DFT results

thortveitite-type scandium disilicate was studied in PBEsol (remark: without LO-TO splitting), where its highest phonon wavenumber at q = 0 (without LO–TO splitting) equals 1129 cm^-1.